First-principles data

wurtzite Al0.67Sc0.33N with Ga on 16.7% of the cation sites, (0001) film at +1% biaxial strain, one quasi-random Al24Sc16Ga8N48 cell
functional: r²SCAN
remark: not checked against measurements
longitudinal sound velocity v_33^D: 8.14 km/s

wurtzite AlN with Ga on 50% of the cation sites, stress-free, one quasi-random Al24Ga24N48 cell
functional: HSE06
longitudinal sound velocity v_33^D: 9.33 km/s

wurtzite AlN co-doped with Mg (25% of cation sites) and Ta (12.5% of cation sites), (0001) film, in-plane biaxial strain +3%, a single quasi-random Al30Mg12Ta6N48 configuration
functional: LDA
remark: not checked against measurements
longitudinal sound velocity v_33^D: 6.98 km/s

wurtzite GaN with Lu on 33.3% of the cation sites, (0001) film at -1% biaxial strain, one quasi-random Ga32Lu16N48 cell
functional: r2SCAN+rVV10
remark: not checked against measurements
longitudinal sound velocity v_33^D: 5.82 km/s

wurtzite Ga0.75Sc0.25N doped with 4.17% B on the cation sites, no applied stress, one SQS realization with cell contents Ga34Sc12B2N48
functional: LDA
remark: not checked against measurements
longitudinal sound velocity v_33^D: 7.31 km/s

wurtzite AlN doped with 33.3% La on the cation sites, (0001) film, in-plane biaxial strain +1%, a single quasi-random Al32La16N48 configuration
functional: r²SCAN
remark: not checked against measurements
longitudinal sound velocity v_33^D: 7.05 km/s

wurtzite ZnO with In on 4.17% of the cation sites and compensating vacancies on 2.08% of the cation sites, stress-free, one quasi-random Zn45In2O48 cell
functional: r²SCAN
remark: not checked against measurements
longitudinal sound velocity v_33^D: 5.90 km/s

wurtzite Al0.75Sc0.25N doped with Hf (12.5% of cation sites), charge-compensated by cation vacancies (4.17% of cation sites), no applied stress, one SQS realization with cell contents Al28Sc12Hf6N48
functional: r²SCAN
longitudinal sound velocity v_33^D: 7.50 km/s

wurtzite AlN with Mg on 25% of the cation sites and Ta on 12.5% of the cation sites, stress-free, one quasi-random Al30Mg12Ta6N48 cell
functional: PBEsol
longitudinal sound velocity v_33^D: 7.63 km/s

wurtzite GaN co-doped with Mg (33.3% of cation sites) and Ta (16.7% of cation sites), no applied stress, one SQS realization with cell contents Ga24Mg16Ta8N48
functional: LDA
remark: not checked against measurements
longitudinal sound velocity v_33^D: 6.10 km/s

wurtzite AlN doped with 25% Yb on the cation sites, no applied stress, one SQS realization with cell contents Al36Yb12N48
functional: PBEsol
longitudinal sound velocity v_33^D: 7.16 km/s

wurtzite ZnO doped with 4.17% Cd on the cation sites, no applied stress, one SQS realization with cell contents Zn46Cd2O48
functional: HSE06
remark: not checked against measurements
longitudinal sound velocity v_33^D: 6.35 km/s

wurtzite Al0.67Sc0.33N co-doped with Ca (4.17% of cation sites) and Ti (4.17% of cation sites), no applied stress, one SQS realization with cell contents Al28Sc16Ti2Ca2N48
functional: r2SCAN+rVV10
longitudinal sound velocity v_33^D: 8.51 km/s

wurtzite GaN doped with 25% Nd on the cation sites, no applied stress, one SQS realization with cell contents Ga36Nd12N48
functional: PBEsol
remark: not checked against measurements
longitudinal sound velocity v_33^D: 6.24 km/s

wurtzite AlN doped with Hf (6.25% of cation sites), charge-compensated by cation vacancies (2.08% of cation sites), (0001) film, in-plane biaxial strain -2%, a single quasi-random Al44Hf3N48 configuration
functional: LDA
remark: not checked against measurements
longitudinal sound velocity v_33^D: 9.84 km/s

wurtzite AlN co-doped with Zn (8.33% of cation sites) and Hf (8.33% of cation sites), (0001) film, in-plane biaxial strain +1%, a single quasi-random Al40Zn4Hf4N48 configuration
functional: PBEsol
remark: not checked against measurements
longitudinal sound velocity v_33^D: 8.51 km/s

wurtzite GaN with La on 16.7% of the cation sites, (0001) film at +1% biaxial strain, one quasi-random Ga40La8N48 cell
functional: LDA
remark: not checked against measurements
longitudinal sound velocity v_33^D: 6.74 km/s

wurtzite AlN with Gd on 16.7% of the cation sites, (0001) film at +2% biaxial strain, one quasi-random Al40Gd8N48 cell
functional: r²SCAN
remark: not checked against measurements
longitudinal sound velocity v_33^D: 8.31 km/s

wurtzite AlN doped with 8.33% Gd on the cation sites, (0001) film, in-plane biaxial strain +2%, a single quasi-random Al44Gd4N48 configuration
functional: LDA
remark: not checked against measurements
longitudinal sound velocity v_33^D: 9.09 km/s

wurtzite GaN co-doped with Zn (25% of cation sites) and Ti (25% of cation sites), no applied stress, one SQS realization with cell contents Ga24Zn12Ti12N48
functional: r²SCAN
remark: not checked against measurements
longitudinal sound velocity v_33^D: 7.38 km/s

wurtzite GaN doped with 50% Sc on the cation sites, (0001) film, in-plane biaxial strain -3%, a single quasi-random Ga24Sc24N48 configuration
functional: PBEsol
remark: not checked against measurements
longitudinal sound velocity v_33^D: 7.06 km/s

wurtzite Al0.67Sc0.33N doped with 2.08% Y on the cation sites, no applied stress, one SQS realization with cell contents Al31Sc16YN48
functional: r2SCAN+rVV10
longitudinal sound velocity v_33^D: 8.69 km/s

wurtzite GaN co-doped with Mg (16.7% of cation sites) and Nb (8.33% of cation sites), no applied stress, one SQS realization with cell contents Ga36Mg8Nb4N48
functional: r²SCAN
remark: not checked against measurements
longitudinal sound velocity v_33^D: 7.61 km/s

wurtzite AlN co-doped with Ca (16.7% of cation sites) and Ti (16.7% of cation sites), (0001) film, in-plane biaxial strain +1%, a single quasi-random Al32Ca8Ti8N48 configuration
functional: LDA
remark: not checked against measurements
longitudinal sound velocity v_33^D: 8.48 km/s